Simulation summary

Y2Ga3Al3(BO3)8 [P1]; HSE; calculated band gap in the presence of spin-orbit coupling: 7.13 eV; mass per unit volume: 4.20 g cm⁻³; energy relative to competing phases: 5 meV per atom
Ag16Mg7PdSe32Si8 [P1, #1]; HSEsol; calculated band gap in the presence of spin-orbit coupling: 0.69 eV; mass per unit volume: 5.08 g cm⁻³; energy relative to competing phases: 49 meV per atom
AsBaK3Sc4Se7 [Cm, #8]; HSE; calculated band gap in the presence of spin-orbit coupling: 1.53 eV
As7Mg16N24Tc [Pm, #6]; r²SCANh; calculated band gap in the presence of spin-orbit coupling: 1.70 eV; mass per unit volume: 3.89 g cm⁻³; energy relative to competing phases: 16 meV per atom
Bi15NiO56SbTi15 [C2, #5]; HSE; calculated band gap in the presence of spin-orbit coupling: 1.65 eV
Ag16Al16GeTe7S24 [P2]; r²SCANh; calculated band gap in the presence of spin-orbit coupling: 1.16 eV; mass per unit volume: 4.36 g cm⁻³; energy relative to competing phases: 79 meV per atom